Computed values

| Compound | Space group | System | Method | Remark | Result |
|---|---|---|---|---|---|
| O-terminated TiN(111) (1 ML of O on the sites of the next N layer, with H on one third of the O atoms) | - | F atom (bonded to B; accepting an H bond from O; one of 3 alike) of intact adsorbed BF3, adsorbed at an areal density of 1.08/nm² | r2SCAN ΔSCF on r2SCAN+rVV10 geometries | not checked against measurements; an idealized termination | F 1s binding energy shift relative to F bonded to B in gas-phase BF₃ (work function of the adsorbate-free surface added) -5.10 eV; initial-state contribution to the F 1s core-level shift relative to F bonded to B in gas-phase BF₃, with the work function of the adsorbate-free surface added -2.67 eV; core-hole screening part of the F 1s CLS relative to F bonded to B in an isolated BF₃ molecule, with the pre-adsorption surface work function added to the binding energy -2.43 eV |
| Mg at the (10-12)[1-210] symmetric tilt grain boundary in hcp Ru | - | one solute atom per 0.69 nm² | DFT-r2SCAN | not checked against measurements | E(solute at its as-cleaved free-surface site) − E(solute on a substitutional site in bulk Ru) -0.95 eV |
| zinc-blende indium arsenide | - | Mg_In, Δμ_i = 0 for all elements, relative to the elemental phases | DFT-HSE06 | not checked against measurements | energy of defect formation with the Fermi level at the gap centre 0.12 eV; favoured charge state with the Fermi energy at the middle of the band gap -1 e; ΔE_f(q = -1) with the Fermi energy at the VBM 0.34 eV |
| gaseous HfF4(C2H4)⁻ | - | doublet, anion of: (ethylene)tetrafluorohafnium | ωB97X-D3(BJ) | - | minimum Hf–F distance between central atom and ligand 1.969 Å; largest Hf–F separation between centre and ligand 1.990 Å; minimum Hf–C distance between central atom and ligand 2.429 Å; largest Hf–C separation between centre and ligand 2.436 Å; smallest C2H4-Hf-F angle 85 degrees; largest C2H4-Hf-F angle 124 degrees |
| the reaction CH2CHCH* → CH2CHC* + H* on Ir(211) | - | - | harmonic transition-state theory on RPBE//rev-vdW-DF2 | - | 200 °C forward rate constant, log10(k/s⁻¹) 4.1; 300 °C forward rate constant, log10(k/s⁻¹) 5.7; 400 °C forward rate constant, log10(k/s⁻¹) 6.8; log10 k_b (s⁻¹ per site, unit coverages) at 300 °C 3.7 |
| InGaZnO₄ in the amorphous phase | - | O atom (bonded to 3 In and 1 Zn at 2.00 to 2.20 Å), pristine structure from quench run 2 | LAK on r2SCAN geometries | such values missed their lab check; a learned potential made the glass | ¹⁷O quadrupolar coupling constant C_Q -1.46 MHz |
| WB4 | P63/mmc | - | rev-vdW-DF2 | - | mean atomic volume 8 A^3/atom |
| aluminum | No. 225 | cleavage along the (311) plane, cut across the 1.20 Å interlayer gap | DFT-r2SCAN | - | cleavage stress σ at an opening of 0.15 Å (unrelaxed) 7.62 GPa; cleavage stress σ at an opening of 0.3 Å (unrelaxed) 12.1 GPa; cleavage stress σ at an opening of 0.45 Å (unrelaxed) 14.3 GPa; cleavage stress σ at an opening of 0.6 Å (unrelaxed) 14.8 GPa; cleavage stress σ at an opening of 0.8 Å (unrelaxed) 13.7 GPa; cleavage stress σ at an opening of 1.05 Å (unrelaxed) 11.0 GPa |
| bixbyite indium oxide | - | Liᵢ | DFT-r2SCAN | - | Bader charge of the Li atom in charge state +1 0.87 e |
| Ni₃Ga | No. 221 | slip by 1/2[110] on the (001) plane, interplanar spacing 1.77 Å at the slip plane | DFT-r2SCAN | not checked against measurements | γ_us (normal relaxation only) 1118 mJ/m²; u_max/u_slip on the γ-line, with relaxation only perpendicular to the slip plane 0.5; maximum restoring stress, relaxation along the plane normal only 14.52 GPa; γ-surface energy at the full slip vector, atoms relaxed only perpendicular to the slip plane -15.6 mJ/m² |
| anatase TiO₂:Si (4 Si_Ti per 8 f.u.) | - | SG P2221, 1 SQS cell, unstressed, ideal-anatase axes a ≤ b, 1 domain, 0 K, const. strain | DFT (LDA) | the same calculation in r2SCAN+rVV10 missed its lab check; a very soft mode makes the permittivity uncertain along one axis | static relative permittivity ε_r (lowest principal value) 14.2; intermediate principal value of the static permittivity tensor 18.7; static dielectric constant ε_s (largest principal component) 22.7 |
| 3-atom cobalt cluster on the bare (0001) face of β-Si₃N₄ | - | lowest-energy geometry found, no chemical reaction with the support | DFT-PBEsol | the same calculation in r2SCAN+rVV10 missed its lab check; a much lower form may have been missed; a cluster changed between flat and heaped in this method; the surface is metastable, as it has a lower form | −E_form per atom of the adsorbed cluster, relative to isolated adatoms (positive = stable) 0.10 eV; reaction energy for cluster(N) → cluster(N−1) + isolated adatom, all adsorbed 0.33 eV; excess energy per atom relative to the bulk metal 0.60 eV; binding energy per atom relative to free atoms (positive = bound) 5.22 eV |
| free-standing (001) slab of polar orthorhombic (Pca21) ZrO₂ with 2 cation layers | - | c as the polar axis, each termination takes up 2 H₂O per cell of area 27 Å², terminations named for their as-cleaved polarity | PBEsol on r2SCAN+rVV10 geometries | not checked against measurements | bulk energy of the parent phase with respect to monoclinic P21/c bulk 52.3 meV per cation |
| reaction of the silicon oxynitride model cluster Si(OSiH₃)(NH₂)₂-NHSiH₃ with HF in water to break the Si–N bond | - | extra explicit waters: 3, etchant: 1 M, mechanism: associative | ωB97M-V/C-PCM//B3LYP-D4 | this method missed its lab check; the change with temperature is unreliable; probably overstates the barrier, as another protonated group would leave first; ωB97M-V's Si-N barriers are far below those from measured etch rates | log10 of the reaction rate per bond in 1/s from the Eyring equation at 80 °C with 1 M etchant 3.1 |
| TaN | P-6m2 | free-standing 1.88 nm thick (0001) film, 13 atomic layers, both faces Ta-terminated, 300 K, current along [1-100] | PBEsol on rescaled r2SCAN geometries | not checked against measurements; functionals differ widely on its moments | ballistic electrical conductance per unit width with a rigid -0.2 eV shift of the Fermi level 10.6 G₀/nm; ballistic electrical conductance per unit width with a rigid -0.1 eV shift of the Fermi level 10.2 G₀/nm; ballistic electrical conductance per unit width with a rigid +0.1 eV shift of the Fermi level 7.50 G₀/nm; ballistic electrical conductance per unit width with a rigid +0.2 eV shift of the Fermi level 6.26 G₀/nm |
| unimolecular decomposition of TeO₂Cl(g) to TeOCl(g) and O(g) | - | - | ωB97M-V//ωB97X-D3(BJ) | not checked against measurements | BDE(0 K) 2.29 eV |